DFT results

[r2SCAN] HfZr3GeO10 in R3m: density = 7.187 g/cm³, mean distance to the nearest neighbour = 2.125 Å, lattice constant a = 3.569 Å, lattice constant c = 43.04 Å, mean distance from the Ge site to its 8 nearest neighbours = 2.092 Å
[r2SCAN+rVV10] FeBi2F8 in C2/m, (001) in-plane biaxial strain of +0.5%: net moment = 0.36 μB per atom
[PET-MAD-S 1.6 (machine-learned potential)] Ba2ScBiO6 in P4/mmm, P4/mmm order with 33% unlike pairs: volume = 14.9 Å³ per atom
[HSE06] NbCu2CoAl2 in Pmma: energy of formation = -0.13 eV per atom